Simulation summary

compound & method & remark & result \\
\hline
CaAg(111) (Cmcm)/Fe(110) (Im$\bar{3}$m) stack & r²SCAN+rVV10 & - & work of separation (WoS) 2.51 J/m^2; shortest film–substrate distance 2.62 Å; interfacial contact potential -1.81 eV \\
HfN(110)–Cu(001) interface & r²SCAN+rVV10 & - & interfacial cleavage energy 3.01 J/m^2; interfacial work of adhesion (bounded above by 2γ of the metal) 3.01 J/m^2; contact angle 60.8 °; separation between the metal and substrate slabs 2.17 Å \\
VNi$_3$(001) (I4/mmm)/NbRh$_3$(100) (Pm$\bar{3}$m) stack & r²SCAN+rVV10 & - & work of separation (WoS) 5.13 J/m^2; shortest film–substrate distance 2.36 Å; interfacial contact potential -0.124 eV \\
Dy(0001) (P6$_3$/mmc)/TaB$_2$(0001) (P6/mmm) stack & r²SCAN+rVV10 & - & work of separation (WoS) 4.55 J/m^2; shortest film–substrate distance 2.59 Å; interfacial contact potential -2.91 eV \\
P4/nmm SnO(001) on P63mc InN(11-20) & r²SCAN+rVV10 & - & work of separation (WoS) 0.626 J/m^2; shortest film–substrate distance 2.19 Å; interface dipole (ID) -0.470 eV \\
Ag$_2$F(10$\bar{1}$0) (P$\bar{3}$m1)/ZnSe(110) (F$\bar{4}$3m) stack & r²SCAN+rVV10 & this method failed a lab check: work of separation & work of separation (WoS) 1.16 J/m^2 \\
HoAs(100) (Fm$\bar{3}$m)/Na$_2$PtO$_2$(001) (Immm) stack & r²SCAN+rVV10 & this method failed a lab check: work of separation & work of separation (WoS) 0.639 J/m^2 \\
Rb$_2$O(111) (Fm$\bar{3}$m)/MgBr$_2$(0001) (P$\bar{3}$m1) stack, fit 2 & r²SCAN+rVV10 & - & work of separation (WoS) 0.155 J/m^2; shortest film–substrate distance 3.47 Å; interface dipole (ID) -0.648 eV \\
Pt(110) (Fm$\bar{3}$m)/Co$_2$FeAl(100) (Fm$\bar{3}$m) stack, fit 4 & r²SCAN+rVV10 & - & work of separation (WoS) 5.00 J/m^2; shortest film–substrate distance 2.46 Å; interfacial contact potential 1.45 eV \\
GeSb$_2$Te$_4$(0001) (R$\bar{3}$m)/SrO(100) (Fm$\bar{3}$m) stack & r²SCAN+rVV10 & - & work of separation (WoS) 0.343 J/m^2; shortest film–substrate distance 3.50 Å; interface dipole (ID) 0.654 eV \\
RuAl(110) on BeO(10−10) (wurtzite structure) & r²SCAN+rVV10 & this method failed a lab check: a work of adhesion's change between two substrates & interfacial cleavage energy 0.930 J/m^2; interfacial work of adhesion (bounded above by 2γ of the metal) 0.927 J/m^2; contact angle 131 ° \\
I41/amd Mo2N(101) on Pca21 ZrO2(210) & r²SCAN+rVV10 & this method failed a lab check: work of separation & work of separation (WoS) 2.37 J/m^2 \\